GaNbO$_{4}$ (gallium orthoniobate) (space group C2/m) / HSE06 / theoretical minimum vertical band gap 5.521 eV
SrCaSi$_{4}$ (space group I$\bar{4}$m2) / SOGGA / V/N 20.7 A^3/atom
ScGaCO (space group R-3m) / SevenNet-0 (machine-learned potential) / Voigt–Reuss–Hill shear modulus 75.47 GPa / Young's modulus E in the Hill approximation 193.9 GPa / C$_{11}$ 295.2 GPa / C$_{12}$ 109.6 GPa / C$_{13}$ 88.95 GPa / C$_{33}$ 207.6 GPa
HgBeS$_{2}$ (space group Cm) / r2SCAN / reciprocal of the direction-averaged inverse hole effective mass 0.439 m₀
CaMg$_{2}$N$_{2}$ (calcium magnesium nitride) (space group P$\bar{3}$m1) / WC / V/N 13.2 A^3/atom
ZnS (zinc(II) sulfide) (space group P6$_{3}$mc) / r²SCAN+D3(BJ) / orientationally averaged electronic relative permittivity ε$_{r}$,∞ 5.425 / orientationally averaged refractive index in the long-wavelength limit 2.329 / n$_{e}$ − n$_{o}$ 0.003; vs experimental value: ZnS (cubic): refractive index 2.368 (wavelength not clearly stated); ZnS (phase not stated): electronic permittivity 5.07 (300 K); ZnS (wurtzite, P63mc): size of the birefringence 0.004 (single crystal, at 1400 nm)
CdIn$_{4}$As$_{4}$S (space group R3m) / r2SCAN (remark: without LO-TO splitting) / highest-frequency Γ mode without LO–TO splitting 304 cm^-1
Mo$_{4}$CuGa (space group I422) / PBEsol / bulk modulus K 227 GPa
Ga3B4P7 (space group I-4m2), at 6 GPa / HSE06 / lattice parameter a 3.385 Å / cell length c 35.09 Å / ρ$_{calc}$ 3.875 g/cm3 / mean NN distance 2.056 Å / distance from phosphorus to the closest atom in its first coordination shell 1.999 Å / longest P–X distance (X = first-shell neighbor) 2.261 Å
Na$_{2}$TeCl$_{4}$I$_{2}$ (space group I4/m) / r2SCAN (remark: doubtful) / electron effective mass 0.18 m₀
AgIn3Sb2Te2 (space group P-4m2), +1% biaxial strain in the (001) plane / BLYP / theoretical energy gap 0.00 eV
BeCd$_{3}$Te$_{4}$ (space group R3m) / PBEsol / lowest q = 0 optical phonon frequency ν$_{opt}$ (minus sign if imaginary) 24.03 cm^-1
NaLaSeS (space group C2/m) / r²SCAN+D3(BJ)-ATM / reciprocal of the direction-averaged inverse hole effective mass 0.861 m₀
ZrRhAg2 (space group I4/mmm) / MS2 / formation enthalpy -0.37 eV atom⁻¹
YNi2GeAs (space group I4mm) / HSE06 / DOS near E$_{F}$ (about ±0.2 eV) 0.325 states/eV per atom
OsGaAl (space group I4mm) / PBEsol on HSE06 bands+SOC / 300 K electron mobility averaged over x, y and z 130.6 cm2/V·s / 300 K electron mobility parallel to the basal plane 104.8 cm2/V·s / mobility of electrons parallel to the c axis at T = 300 K 182.3 cm2/V·s / 300 K hole mobility μ$_{p}$, avg. over crystal directions 586.7 cm2/V·s / hole mobility perpendicular to the c axis at 300 K 440.8 cm2/V·s / mobility of holes in the c direction at 300 K 878.4 cm2/V·s